Relaxed structures from a DFT study of P on Si's site in Si2N2O (Cmc21)

They can include metastable forms and reference structures, such as a clean host or a free molecule. Learned potentials proposed many of the starting structures, and made any amorphous part.

A periodic cell (N64O32PSi63, charge -3), relaxed in HSE06:
160
Lattice="4.4423 8.2515 -9.7118 -4.4423 -8.2515 -9.7118 -13.327 -2.7505 0" pbc="T T T"
N -1.957 -0.684 -18.67
Si -11.743 -3.571 -16.976
Si -10.457 -0.812 -16.996
Si -7.318 -0.811 -17.003
Si -1.575 -0.832 -16.997
O -13.325 -3.895 -16.776
O -8.897 -1.14 -16.725
N -11.409 -2.037 -16.26
N -6.411 -2.079 -16.233
N -2.48 -2.086 -16.241
N -6.9 0.65 -16.202
N -1.961 0.668 -16.242
Si -7.331 -4.665 -14.563
Si -11.784 -1.905 -14.58
Si -6.02 -1.924 -14.566
Si -2.86 -1.936 -14.572
Si -10.442 0.84 -14.575
Si -7.292 0.819 -14.568
Si -1.586 0.826 -14.576
Si -10.483 -4.675 -14.505
O -8.892 -4.325 -14.356
O -0.029 1.207 -14.358
O -4.437 -1.625 -14.341
O -8.872 1.144 -14.319
N -11.45 -3.406 -13.868
N -10.783 -6.23 -13.846
N -6.406 -3.426 -13.799
N -2.486 -3.442 -13.816
N -10.854 -0.653 -13.837
N -6.913 -0.678 -13.786
N -1.946 -0.685 -13.818
N -6.396 2.071 -13.788
N -2.519 2.059 -13.814
Si -10.491 -0.815 -12.158
Si -10.451 -6.255 -12.098
Si -7.351 -6.333 -12.127
Si -11.701 -3.606 -12.131
Si -6.05 -3.583 -12.122
Si -2.884 -3.582 -12.149
Si -7.329 -0.827 -12.13
Si -1.544 -0.839 -12.145
Si -6.026 1.921 -12.126
Si -2.877 1.915 -12.142
Si -1.576 4.677 -12.143
Si 1.577 4.69 -12.146
O -8.906 -1.099 -11.965
O -8.879 -6.758 -11.937
O -13.321 -3.892 -11.898
O -4.464 -3.884 -11.908
O -4.45 1.616 -11.879
O 0.003 4.365 -11.919
N -10.687 -4.738 -11.596
N -11.488 -1.994 -11.464
N -15.314 -7.582 -11.383
N -11.39 -7.56 -11.392
N -6.971 -4.823 -11.357
N -6.415 -2.071 -11.367
N -2.499 -2.074 -11.394
N -10.82 0.714 -11.393
N -6.931 0.673 -11.358
N -1.97 0.666 -11.392
N -6.405 3.424 -11.362
N -2.484 3.42 -11.387
N 1.931 6.202 -11.386
Si -11.758 -1.91 -9.768
Si -16.183 -10.18 -9.701
Si -14.9 -7.419 -9.72
Si -11.727 -7.385 -9.692
Si -6.007 -7.43 -9.708
Si -7.315 -4.691 -9.663
Si -6.019 -1.924 -9.7
Si -2.874 -1.914 -9.723
Si -10.466 0.844 -9.711
Si -7.312 0.825 -9.686
Si -1.568 0.823 -9.728
Si -6.011 3.572 -9.697
Si -2.859 3.567 -9.714
Si -1.61 6.329 -9.711
Si 1.546 6.34 -9.711
O -13.35 -7.13 -9.511
O -4.43 -7.136 -9.467
O -4.444 -1.564 -9.496
O -8.885 1.159 -9.469
O -0.016 1.162 -9.497
O -4.434 3.888 -9.484
O -0.026 6.646 -9.477
O -8.811 -4.458 -9.156
N -11.472 -9.003 -8.977
N -15.288 -8.922 -8.952
N -6.314 -3.447 -8.961
N -2.513 -3.423 -8.964
N -11.306 -3.319 -8.955
P -9.534 -2.943 -9.044
N -1.955 -0.675 -8.96
N -2.492 2.062 -8.96
N -1.934 4.797 -8.961
N 1.945 4.845 -8.959
N -10.833 -6.296 -8.921
N -6.896 -6.199 -8.937
N -6.939 -0.683 -8.93
N -10.904 -0.614 -8.946
N -6.382 2.07 -8.936
N -6.916 4.821 -8.941
Si -10.464 -6.328 -7.36
Si -7.341 -6.33 -7.281
Si -11.683 -3.576 -7.326
Si -6.001 -3.579 -7.278
Si -2.856 -3.556 -7.286
Si -10.414 -0.907 -7.303
Si -1.527 -0.817 -7.298
Si -5.989 1.947 -7.255
Si -2.842 1.927 -7.283
Si 1.581 4.648 -7.285
Si -1.574 4.68 -7.284
Si -7.302 -0.803 -7.25
O -13.29 -3.88 -7.103
O -4.412 1.624 -7.052
O -0.002 4.375 -7.05
O -8.882 -6.636 -6.96
O -4.423 -3.869 -7.01
O -8.851 -0.905 -6.837
N -15.259 -7.545 -6.538
N -10.849 -4.839 -6.51
N -6.904 -4.831 -6.52
N -11.376 -2.077 -6.482
N -6.395 -2.078 -6.524
N -2.467 -2.05 -6.532
N -10.866 0.647 -6.533
N -6.86 0.684 -6.516
N -1.921 0.687 -6.524
N -6.379 3.448 -6.511
N -2.475 3.429 -6.521
Si -10.465 -4.683 -4.869
Si -7.321 -4.68 -4.863
Si -6.025 -1.928 -4.851
Si -2.865 -1.909 -4.864
Si -10.445 0.809 -4.882
Si -7.288 0.826 -4.854
Si -11.749 -1.929 -4.843
Si -1.568 0.845 -4.844
O -8.887 -4.356 -4.606
O -4.443 -1.616 -4.634
O -8.875 1.146 -4.641
O 0.001 1.139 -4.571
N -11.371 -3.437 -4.078
N -6.389 -3.444 -4.103
N -2.477 -3.409 -4.105
N -10.837 -0.678 -4.086
N -6.95 -0.7 -4.102
N -1.957 -0.665 -4.096
N -2.491 2.087 -4.091
Si -11.754 -3.582 -2.419
Si -10.456 -0.826 -2.424
Si -7.31 -0.793 -2.417
Si -1.577 -0.812 -2.424
O -13.332 -3.902 -2.186
O -8.889 -1.151 -2.19
N -11.372 -2.078 -1.661
N -6.404 -2.079 -1.678
N -1.926 0.695 -1.671

A periodic cell (N64O32PSi63, charge +1), relaxed in HSE06:
160
Lattice="4.4423 8.2515 -9.7118 -4.4423 -8.2515 -9.7118 -13.327 -2.7505 0" pbc="T T T"
N -1.951 -0.681 -18.668
Si -11.762 -3.579 -16.994
Si -10.451 -0.834 -16.99
Si -7.307 -0.828 -16.997
Si -1.577 -0.828 -16.998
O -8.879 -1.153 -16.757
O -13.331 -3.887 -16.744
N -11.362 -2.088 -16.211
N -6.381 -2.066 -16.24
N -2.491 -2.075 -16.241
N -6.939 0.685 -16.247
N -1.953 0.682 -16.241
Si -10.437 -4.688 -14.564
Si -7.304 -4.667 -14.565
Si -11.761 -1.902 -14.561
Si -6.003 -1.919 -14.569
Si -2.864 -1.93 -14.571
Si -10.451 0.835 -14.572
Si -7.307 0.828 -14.571
Si -1.58 0.83 -14.574
O -8.884 -4.334 -14.313
O -4.43 -1.596 -14.322
O -8.881 1.139 -14.324
O -0.001 1.127 -14.31
N -10.842 -6.178 -13.813
N -6.375 -3.429 -13.813
N -2.482 -3.432 -13.814
N -10.828 -0.682 -13.81
N -6.932 -0.68 -13.814
N -1.924 -0.688 -13.815
N -6.388 2.071 -13.814
N -2.492 2.071 -13.813
N -11.361 -3.425 -13.729
Si -10.473 -6.329 -12.154
Si -10.433 -0.822 -12.154
Si -1.562 -0.809 -12.151
Si -7.312 -6.316 -12.137
P -11.724 -3.553 -12.14
Si -5.992 -3.569 -12.142
Si -2.841 -3.578 -12.14
Si -7.301 -0.827 -12.142
Si -6.012 1.924 -12.141
Si -2.871 1.929 -12.142
Si -1.576 4.677 -12.14
Si 1.565 4.666 -12.141
O -8.903 -6.561 -11.874
O -4.416 -3.854 -11.89
O -13.237 -3.839 -11.933
O -8.88 -1.164 -11.896
O -4.439 1.599 -11.898
O -0.005 4.349 -11.901
N -15.268 -7.58 -11.379
N -11.387 -7.555 -11.387
N -10.888 -4.764 -11.416
N -6.903 -4.818 -11.386
N -11.372 -2.126 -11.408
N -6.387 -2.068 -11.385
N -2.409 -2.078 -11.378
N -10.856 0.649 -11.38
N -6.936 0.681 -11.386
N -1.932 0.683 -11.39
N -6.394 3.429 -11.384
N -2.496 3.432 -11.382
N 1.957 6.166 -11.383
Si -16.204 -10.175 -9.714
Si -14.899 -7.433 -9.706
Si -11.758 -7.427 -9.71
Si -6.024 -7.424 -9.715
Si -10.461 -4.656 -9.704
Si -7.301 -4.666 -9.722
Si -11.764 -1.927 -9.695
Si -6.001 -1.919 -9.717
Si -2.846 -1.926 -9.713
Si -10.457 0.822 -9.712
Si -7.308 0.828 -9.713
Si -1.582 0.834 -9.709
Si -6.018 3.582 -9.712
Si -2.875 3.584 -9.711
Si -1.568 6.328 -9.712
Si 1.575 6.323 -9.713
O -13.327 -7.11 -9.466
O -4.451 -7.106 -9.483
O -8.889 -4.338 -9.538
O -4.422 -1.609 -9.508
O -8.885 1.133 -9.483
O -0.001 1.157 -9.511
O -4.447 3.898 -9.469
O 0.004 6.643 -9.474
N -11.37 -8.926 -8.957
N -10.834 -6.167 -8.976
N -6.943 -6.174 -8.96
N -11.392 -3.431 -8.955
N -6.392 -3.423 -8.955
N -2.485 -3.432 -8.953
N -10.826 -0.696 -8.968
N -6.918 -0.675 -8.956
N -1.938 -0.675 -8.954
N -2.498 2.074 -8.953
N -1.951 4.824 -8.955
N 1.95 4.813 -8.957
N -15.284 -8.937 -8.945
N -6.401 2.079 -8.949
N -6.94 4.824 -8.948
Si -10.458 -6.326 -7.292
Si -7.316 -6.324 -7.289
Si -11.762 -3.579 -7.272
Si -6.013 -3.578 -7.284
Si -2.871 -3.582 -7.284
Si -10.451 -0.835 -7.286
Si -7.305 -0.831 -7.289
Si -1.578 -0.826 -7.277
Si -6.022 1.925 -7.281
Si -2.875 1.928 -7.279
Si -1.57 4.675 -7.284
Si 1.573 4.668 -7.286
O -8.888 -6.645 -7.059
O -8.879 -1.153 -7.058
O -13.332 -3.895 -7.041
O -4.442 -3.903 -7.048
O -4.449 1.621 -7.036
O 0.001 4.349 -7.045
N -15.278 -7.58 -6.524
N -10.832 -4.82 -6.533
N -6.938 -4.82 -6.53
N -11.381 -2.071 -6.53
N -6.385 -2.07 -6.527
N -2.495 -2.075 -6.527
N -10.829 0.673 -6.534
N -6.938 0.679 -6.529
N -1.957 0.681 -6.526
N -6.407 3.433 -6.506
N -2.497 3.436 -6.525
Si -10.458 -4.672 -4.857
Si -7.315 -4.67 -4.859
Si -11.761 -1.922 -4.855
Si -6.012 -1.924 -4.856
Si -2.871 -1.925 -4.855
Si -10.456 0.82 -4.861
Si -7.319 0.819 -4.863
Si -1.578 0.827 -4.854
O -8.886 -4.354 -4.618
O -4.441 -1.608 -4.61
O -8.885 1.147 -4.615
O -0.006 1.152 -4.618
N -11.385 -3.432 -4.103
N -6.395 -3.429 -4.099
N -2.493 -3.436 -4.098
N -10.833 -0.683 -4.101
N -6.929 -0.675 -4.099
N -1.951 -0.682 -4.1
N -2.509 2.07 -4.1
Si -11.758 -3.579 -2.429
Si -10.454 -0.834 -2.429
Si -7.312 -0.827 -2.43
Si -1.577 -0.831 -2.429
O -13.331 -3.886 -2.184
O -8.881 -1.146 -2.19
N -11.375 -2.074 -1.67
N -6.387 -2.064 -1.672
N -1.978 0.672 -1.672

A periodic cell (N64O32PSi63, charge +1), relaxed in HSE06:
160
Lattice="4.4423 8.2515 -9.7118 -4.4423 -8.2515 -9.7118 -13.327 -2.7505 0" pbc="T T T"
N -1.946 -0.685 -18.667
Si -11.749 -3.577 -16.995
Si -10.455 -0.827 -16.994
Si -7.312 -0.818 -16.993
Si -1.568 -0.827 -16.996
O -13.322 -3.892 -16.756
O -8.883 -1.141 -16.757
N -11.371 -2.072 -16.23
N -6.391 -2.061 -16.237
N -2.488 -2.074 -16.241
N -6.944 0.693 -16.236
N -1.953 0.678 -16.239
Si -10.452 -4.667 -14.561
Si -7.311 -4.669 -14.564
Si -11.76 -1.919 -14.566
Si -6.013 -1.918 -14.565
Si -2.871 -1.922 -14.57
Si -10.463 0.829 -14.562
Si -7.317 0.831 -14.562
Si -1.576 0.83 -14.569
O -8.883 -4.349 -14.319
O -4.441 -1.598 -14.329
O -8.891 1.137 -14.313
O -0.003 1.143 -14.321
N -10.839 -6.172 -13.806
N -11.365 -3.412 -13.783
N -6.389 -3.426 -13.81
N -2.495 -3.432 -13.819
N -10.849 -0.68 -13.789
N -6.938 -0.676 -13.807
N -1.946 -0.68 -13.811
N -6.394 2.077 -13.812
N -2.495 2.073 -13.81
Si -10.452 -6.334 -12.142
Si -7.308 -6.326 -12.136
Si -11.759 -3.596 -12.131
Si -6.011 -3.575 -12.14
Si -2.869 -3.579 -12.144
Si -10.439 -0.808 -12.135
Si -7.306 -0.827 -12.136
Si -1.577 -0.825 -12.144
Si -6.014 1.925 -12.138
Si -2.874 1.931 -12.141
Si -1.578 4.682 -12.138
Si 1.558 4.684 -12.145
O -8.883 -6.639 -11.891
O -13.325 -3.87 -11.876
O -4.44 -3.892 -11.9
O -8.885 -1.158 -11.884
O -4.442 1.594 -11.897
O -0.006 4.354 -11.892
N -15.275 -7.569 -11.384
N -11.38 -7.563 -11.38
N -10.826 -4.816 -11.379
N -6.935 -4.817 -11.382
N -6.385 -2.067 -11.381
N -2.485 -2.07 -11.386
N -10.848 0.679 -11.384
N -6.95 0.687 -11.382
N -1.929 0.692 -11.385
N -6.382 3.434 -11.383
N -2.496 3.435 -11.382
N 1.951 6.179 -11.382
N -11.359 -2.074 -11.299
Si -16.195 -10.173 -9.711
Si -14.901 -7.424 -9.711
Si -11.761 -7.412 -9.711
Si -6.012 -7.426 -9.711
Si -10.43 -4.675 -9.723
Si -7.298 -4.67 -9.709
P -11.724 -1.944 -9.711
Si -5.999 -1.922 -9.711
Si -2.861 -1.926 -9.715
Si -10.477 0.832 -9.725
Si -7.317 0.819 -9.708
Si -1.562 0.816 -9.722
Si -6.013 3.574 -9.709
Si -2.856 3.58 -9.709
Si -1.574 6.34 -9.709
Si 1.569 6.33 -9.713
O -13.331 -7.096 -9.471
O -4.441 -7.111 -9.468
O -8.877 -4.331 -9.462
O -4.428 -1.594 -9.473
O 0.09 1.095 -9.507
O -4.433 3.844 -9.453
O 0.001 6.647 -9.468
O -8.908 1.07 -9.449
N -15.278 -8.928 -8.952
N -11.369 -8.911 -8.95
N -6.938 -6.181 -8.957
N -11.371 -3.371 -8.978
N -6.379 -3.428 -8.954
N -2.49 -3.428 -8.952
N -10.888 -0.733 -8.987
N -6.918 -0.68 -8.956
N -1.925 -0.678 -8.963
N -6.424 2.077 -8.951
N -6.921 4.827 -8.952
N -1.956 4.835 -8.952
N 1.936 4.807 -8.958
N -10.856 -6.146 -8.949
N -2.414 2.081 -8.949
Si -10.459 -6.322 -7.28
Si -7.313 -6.328 -7.285
Si -11.761 -3.57 -7.265
Si -6.013 -3.577 -7.28
Si -2.871 -3.58 -7.281
Si -10.464 -0.839 -7.274
Si -7.305 -0.828 -7.29
Si -1.579 -0.828 -7.281
Si -6.015 1.925 -7.286
Si -2.856 1.928 -7.284
Si -1.579 4.683 -7.28
Si 1.563 4.678 -7.282
O -8.889 -6.642 -7.054
O -13.325 -3.9 -7.079
O -8.892 -1.149 -7.101
O -4.434 1.609 -7.09
O -4.442 -3.89 -7.035
O -0.006 4.355 -7.045
N -15.28 -7.575 -6.519
N -10.825 -4.803 -6.537
N -6.936 -4.822 -6.528
N -11.39 -2.067 -6.525
N -6.402 -2.073 -6.523
N -2.49 -2.071 -6.527
N -10.839 0.671 -6.546
N -6.93 0.677 -6.527
N -1.944 0.679 -6.526
N -6.39 3.431 -6.518
N -2.494 3.434 -6.525
Si -10.454 -4.667 -4.852
Si -7.311 -4.67 -4.856
Si -6.018 -1.918 -4.854
Si -2.874 -1.918 -4.856
Si -10.457 0.829 -4.864
Si -7.312 0.832 -4.857
Si -1.576 0.829 -4.85
Si -11.76 -1.918 -4.842
O -8.884 -4.35 -4.618
O -4.445 -1.598 -4.62
O -8.887 1.152 -4.636
O -0.003 1.151 -4.616
N -11.381 -3.427 -4.1
N -6.393 -3.425 -4.097
N -2.501 -3.428 -4.099
N -10.829 -0.677 -4.104
N -6.936 -0.672 -4.096
N -1.947 -0.68 -4.098
N -2.497 2.073 -4.098
Si -11.753 -3.577 -2.424
Si -10.456 -0.825 -2.427
Si -7.314 -0.821 -2.425
Si -1.568 -0.827 -2.427
O -13.324 -3.901 -2.186
O -8.884 -1.141 -2.186
N -11.379 -2.068 -1.672
N -6.391 -2.063 -1.669
N -1.947 0.679 -1.671

A periodic cell (N64O32PSi63, net moment 1 μB), relaxed in HSE06:
160
Lattice="4.4423 8.2515 -9.7118 -4.4423 -8.2515 -9.7118 -13.327 -2.7505 0" pbc="T T T"
N -1.928 -0.689 -18.672
Si -11.74 -3.57 -17.008
Si -10.439 -0.816 -17.008
Si -7.291 -0.79 -17.014
Si -1.559 -0.829 -16.998
O -13.312 -3.891 -16.763
O -8.862 -1.12 -16.779
N -11.362 -2.061 -16.252
N -6.919 0.726 -16.276
N -2.485 -2.073 -16.246
N -6.391 -2.047 -16.244
N -1.937 0.675 -16.237
Si -10.464 -4.674 -14.581
Si -7.322 -4.66 -14.561
Si -11.753 -1.92 -14.582
Si -6.023 -1.913 -14.569
Si -2.878 -1.922 -14.577
Si -10.446 0.832 -14.577
Si -1.572 0.832 -14.568
Si -7.299 0.853 -14.595
O -8.896 -4.348 -14.328
O -4.449 -1.612 -14.336
O 0.002 1.148 -14.335
O -8.874 1.156 -14.35
N -10.831 -6.19 -13.843
N -11.397 -3.436 -13.831
N -6.416 -3.413 -13.797
N -2.505 -3.428 -13.816
N -10.827 -0.679 -13.825
N -6.928 -0.654 -13.826
N -1.978 -0.668 -13.817
N -6.386 2.087 -13.821
N -2.488 2.079 -13.809
Si -10.504 -6.335 -12.165
Si -11.805 -3.592 -12.166
Si -10.45 -0.838 -12.155
Si -7.306 -0.811 -12.153
Si -7.343 -6.303 -12.115
Si -6.043 -3.57 -12.12
Si -2.893 -3.578 -12.143
Si -1.622 -0.81 -12.145
Si -6.021 1.938 -12.148
Si -2.876 1.941 -12.14
Si -1.56 4.68 -12.142
Si 1.584 4.674 -12.147
O -8.922 -6.596 -11.891
O -4.467 -3.918 -11.902
O -13.38 -3.84 -11.92
O -8.876 -1.144 -11.918
O -4.449 1.628 -11.906
O 0.011 4.361 -11.904
N -15.272 -7.559 -11.392
N -11.379 -7.594 -11.404
N -11.044 -4.91 -11.391
N -11.359 -2.097 -11.404
N -2.526 -2.065 -11.389
N -6.382 -2.048 -11.384
N -10.832 0.668 -11.394
N -6.939 0.694 -11.392
N -1.978 0.692 -11.375
N -6.396 3.443 -11.391
N -2.484 3.442 -11.384
N 1.963 6.181 -11.388
N -7.008 -4.785 -11.335
P -10.314 -4.581 -9.768
Si -16.171 -10.165 -9.723
Si -14.878 -7.404 -9.723
Si -11.73 -7.362 -9.745
Si -5.989 -7.432 -9.714
Si -11.725 -1.945 -9.737
Si -6.002 -1.909 -9.713
Si -2.871 -1.911 -9.71
Si -10.456 0.82 -9.723
Si -7.314 0.833 -9.719
Si -1.561 0.833 -9.714
Si -6.008 3.582 -9.722
Si -2.856 3.595 -9.713
Si 1.585 6.327 -9.718
Si -1.563 6.36 -9.72
Si -7.297 -4.675 -9.629
O -13.305 -7.061 -9.484
O -4.417 -7.112 -9.491
O -4.436 -1.575 -9.462
O -8.887 1.148 -9.48
O 0.027 1.096 -9.486
O -4.434 3.886 -9.482
O 0.014 6.654 -9.483
N -15.251 -8.917 -8.97
N -11.336 -8.865 -8.967
N -10.769 -6.08 -9.027
O -8.811 -4.436 -9.013
N -11.325 -3.467 -8.974
N -6.342 -3.419 -8.952
N -2.483 -3.419 -8.96
N -10.822 -0.694 -8.97
N -6.938 -0.675 -8.963
N -1.95 -0.667 -8.953
N -6.391 2.076 -8.967
N -6.914 4.832 -8.964
N 1.947 4.813 -8.966
N -1.962 4.858 -8.955
N -6.874 -6.192 -8.94
N -2.451 2.096 -8.949
Si -10.411 -6.287 -7.323
Si -7.286 -6.326 -7.281
Si -11.737 -3.586 -7.292
Si -5.99 -3.568 -7.276
Si -2.85 -3.566 -7.286
Si -10.453 -0.827 -7.294
Si -7.309 -0.825 -7.292
Si -1.562 -0.813 -7.284
Si -6.007 1.927 -7.297
Si -2.856 1.939 -7.285
Si -1.578 4.696 -7.285
Si 1.569 4.675 -7.294
O -8.859 -6.658 -7.053
O -13.313 -3.89 -7.072
O -4.431 1.612 -7.068
O -0.006 4.37 -7.055
O -4.419 -3.879 -7.028
O -8.882 -1.139 -7.047
N -15.261 -7.564 -6.536
N -10.811 -4.81 -6.533
N -6.901 -4.822 -6.521
N -11.378 -2.071 -6.544
N -6.385 -2.063 -6.53
N -2.474 -2.06 -6.527
N -10.842 0.678 -6.539
N -6.931 0.683 -6.544
N -1.943 0.694 -6.521
N -6.38 3.435 -6.544
N -2.493 3.448 -6.521
Si -10.443 -4.66 -4.861
Si -7.298 -4.666 -4.858
Si -11.757 -1.917 -4.869
Si -6.008 -1.916 -4.86
Si -2.862 -1.915 -4.858
Si -10.464 0.834 -4.866
Si -7.318 0.824 -4.876
Si -1.577 0.846 -4.845
O -8.871 -4.342 -4.624
O -4.435 -1.598 -4.622
O -8.89 1.149 -4.637
O 0 1.156 -4.62
N -11.376 -3.422 -4.111
N -6.38 -3.422 -4.101
N -2.482 -3.425 -4.105
N -10.837 -0.673 -4.111
N -6.941 -0.68 -4.113
N -1.953 -0.665 -4.098
N -2.496 2.092 -4.076
Si -11.754 -3.563 -2.438
Si -10.456 -0.817 -2.441
Si -7.316 -0.839 -2.441
Si -1.578 -0.811 -2.429
O -13.329 -3.866 -2.195
O -8.888 -1.152 -2.204
N -11.368 -2.061 -1.683
N -6.385 -2.066 -1.677
N -1.969 0.694 -1.666

A periodic cell (N64O32PSi63, charge -1), relaxed in HSE06:
160
Lattice="4.4423 8.2515 -9.7118 -4.4423 -8.2515 -9.7118 -13.327 -2.7505 0" pbc="T T T"
N -1.949 -0.683 -18.668
Si -11.745 -3.579 -16.993
Si -10.456 -0.821 -17.007
Si -7.318 -0.827 -16.996
Si -1.566 -0.831 -16.997
O -13.319 -3.911 -16.772
O -8.896 -1.143 -16.724
N -11.394 -2.058 -16.256
N -6.408 -2.093 -16.237
N -2.489 -2.072 -16.242
N -6.89 0.641 -16.209
N -1.934 0.67 -16.234
Si -7.31 -4.679 -14.571
Si -11.763 -1.896 -14.588
Si -6.025 -1.925 -14.571
Si -2.874 -1.928 -14.573
Si -10.443 0.848 -14.589
Si -7.294 0.816 -14.576
Si -1.573 0.823 -14.568
Si -10.461 -4.662 -14.54
O -8.88 -4.356 -14.331
O -4.447 -1.613 -14.335
O -8.872 1.153 -14.339
O -0.007 1.162 -14.328
N -11.389 -3.395 -13.835
N -6.399 -3.433 -13.808
N -2.501 -3.441 -13.823
N -6.937 -0.689 -13.797
N -1.949 -0.687 -13.815
N -10.847 -0.648 -13.837
N -6.381 2.062 -13.807
N -2.491 2.069 -13.813
N -10.856 -6.137 -13.74
Si -2.884 -3.586 -12.154
Si -11.769 -3.538 -12.164
Si -10.488 -0.783 -12.164
Si 1.568 4.704 -12.158
Si -7.311 -6.332 -12.139
Si -6.034 -3.57 -12.136
Si -7.335 -0.822 -12.138
Si -1.565 -0.844 -12.146
Si -6.006 1.916 -12.143
Si -2.86 1.92 -12.144
Si -1.578 4.69 -12.142
Si -10.451 -6.254 -12.032
O -8.875 -6.637 -11.893
O -13.321 -3.94 -11.919
O -4.46 -3.875 -11.902
O -8.918 -1.094 -11.929
O -4.431 1.599 -11.891
O -0.001 4.375 -11.918
N -15.317 -7.594 -11.404
N -11.389 -7.534 -11.364
N -6.933 -4.825 -11.37
N -10.702 -4.657 -11.392
N -6.43 -2.073 -11.374
N -2.501 -2.079 -11.398
N -11.498 -1.979 -11.438
N -10.831 0.726 -11.399
N -6.927 0.677 -11.376
N -1.931 0.673 -11.395
N -6.387 3.42 -11.383
N -2.48 3.427 -11.389
N 1.937 6.207 -11.392
P -9.884 -3.7 -10.145
Si -16.169 -10.195 -9.724
Si -14.918 -7.439 -9.735
Si -11.756 -7.398 -9.661
Si -5.988 -7.441 -9.713
Si -7.261 -4.723 -9.687
Si -11.771 -1.857 -9.73
Si -6.039 -1.919 -9.709
Si -2.888 -1.934 -9.728
Si -7.306 0.838 -9.708
Si -1.583 0.812 -9.719
Si -10.453 0.873 -9.729
Si -6.001 3.571 -9.714
Si -2.858 3.569 -9.717
Si -1.6 6.328 -9.704
Si 1.55 6.349 -9.718
O -13.369 -7.144 -9.518
O -4.415 -7.148 -9.498
O -4.461 -1.61 -9.495
O -8.878 1.176 -9.483
O -4.429 3.891 -9.483
O -0.02 6.656 -9.474
O -8.874 -4.665 -9.367
O -0.016 1.117 -9.429
N -11.46 -8.998 -8.967
N -15.287 -8.94 -8.962
N -2.521 -3.442 -8.977
N -11.198 -3.343 -9.041
N -1.972 -0.689 -8.976
N -10.856 -0.616 -8.975
N -2.501 2.056 -8.965
N -6.912 4.811 -8.952
N -1.925 4.794 -8.962
N 1.944 4.848 -8.963
N -10.898 -6.252 -8.917
N -6.845 -6.192 -8.924
N -6.414 -3.423 -8.943
N -6.933 -0.664 -8.941
N -6.378 2.071 -8.943
Si -10.455 -6.353 -7.366
Si -11.649 -3.632 -7.394
Si -7.312 -6.34 -7.273
Si -6.02 -3.567 -7.271
Si -2.862 -3.567 -7.3
Si -10.466 -0.823 -7.309
Si -7.311 -0.803 -7.268
Si -1.514 -0.836 -7.324
Si -6.002 1.93 -7.268
Si -2.856 1.907 -7.289
Si -1.571 4.666 -7.286
Si 1.573 4.677 -7.292
O -13.257 -3.892 -7.207
O -8.887 -1.118 -7.074
O -8.865 -6.662 -7.025
O -4.44 -3.85 -7.04
O -4.429 1.598 -7.036
O 0.004 4.355 -7.044
N -11.35 -2.101 -6.573
N -15.279 -7.562 -6.544
N -10.796 -4.841 -6.54
N -6.92 -4.824 -6.52
N -6.408 -2.06 -6.518
N -2.439 -2.068 -6.543
N -10.836 0.68 -6.538
N -6.922 0.696 -6.498
N -1.917 0.666 -6.547
N -6.381 3.435 -6.511
N -2.481 3.412 -6.529
Si -10.446 -4.694 -4.882
Si -7.309 -4.671 -4.855
Si -11.733 -1.952 -4.902
Si -6.012 -1.907 -4.85
Si -2.852 -1.909 -4.881
Si -10.454 0.818 -4.867
Si -1.553 0.83 -4.871
Si -7.296 0.858 -4.815
O -4.429 -1.597 -4.656
O -8.877 -4.359 -4.602
O -8.885 1.146 -4.619
O 0.022 1.136 -4.65
N -11.368 -3.447 -4.117
N -6.389 -3.42 -4.103
N -2.483 -3.409 -4.115
N -10.826 -0.698 -4.127
N -6.913 -0.658 -4.084
N -1.937 -0.671 -4.109
N -2.478 2.067 -4.102
Si -10.452 -0.836 -2.451
Si -11.741 -3.59 -2.447
Si -7.301 -0.783 -2.408
Si -1.564 -0.819 -2.437
O -13.319 -3.9 -2.203
O -8.878 -1.126 -2.211
N -11.352 -2.091 -1.684
N -6.398 -2.062 -1.672
N -1.934 0.684 -1.674
